Crystal  System  Method  Remark  Result
β-Si3N4(0001) slab capped with 6.0 NH2/nm² and 6.0 NH/nm²  etch step (*N)2(*NH)Si(CH3) + H2O(g) → (*N)2Si(CH3)(OH)···*NH2 (H2O adding across the Si-N back bond (to *NH)), 1.50 nm² surface cell  r2SCAN+rVV10  charges from the smooth valence density  q_Bader(reacting Si) at the TS 3.00 e; q_Bader(reacting N) at the TS -1.92 e; q_Bader(reacting O) at the TS -1.40 e; q_Bader(reacting H) at the TS 0.57 e
amorphous SiO2 surface with an OH density of 4.1 nm⁻²  reaction O-[C5H13O2Si]* + Hf(OtBu)4 → O-Hf(OtBu)3* + [C5H13O2Si]OtBu (Hf(OtBu)4 = tetrakis(tert-butoxo)hafnium) at a full inhibitor layer of trimethoxy(propyl)silane (bound by Si(nPr)(OMe)3 + H* → SiC5H13O2* + CH4O; 2.8 per nm²), less one molecule per cell,, 1.45 nm² supercell  r2SCAN+rVV10  an unconfirmed saddle; one patch of a glass that a learned potential made; the slab has a lower form  Bader partial charge on the reacting Si atom in the transition-state structure 3.15 e; Bader partial charge on the reacting Hf atom in the transition-state structure 2.69 e
Mo (110), bare  reaction Mo-[C5H13O2Si]* + MoO2Cl2 → Mo-MoOCl2(O[C5H13O2Si])* at a full inhibitor layer of trimethoxy(propyl)silane (bound by Si(nPr)(OMe)3 → SiC5H13O2* + CH2O* + ½ H2; 2.0 per nm²), 1.54 nm² supercell  r2SCAN+rVV10  -  Bader partial charge on the reacting Si atom in the transition-state structure 2.00 e; Bader partial charge on the reacting O atom in the transition-state structure -1.01 e
bare C54-TiSi2(001)  reaction Ru(chd)(CO)3 → Ru(chd)(CO)2* + CO* (with further changes of bonds; Ru(chd)(CO)3 = tricarbonyl(1,3-cyclohexadiene)ruthenium), 1.57 nm² cell  r2SCAN+rVV10  other bonds change too; the slab has a lower form  Bader partial charge on the reacting Si atom in the transition-state structure 0.38 e; Bader partial charge on the reacting Ru atom in the transition-state structure 0.45 e; Bader partial charge on the reacting C atom in the transition-state structure -0.15 e
amorphous Al2O3 surface with an OH density of 7.2 nm⁻²  reaction O-[C3H9Si]* + MoOCl4 → O-MoCl4(O[C3H9Si])* at a full inhibitor layer of (dimethylamino)trimethylsilane (bound by SiMe3(NMe2) + H* → SiC3H9* + C2H7N; 2.7 per nm²), 1.11 nm² supercell  r2SCAN+rVV10  an unconfirmed saddle; one patch of a glass that a learned potential made; the slab has a lower form  Bader partial charge on the reacting Si atom in the transition-state structure 2.96 e; Bader partial charge on the reacting Mo atom in the transition-state structure 2.49 e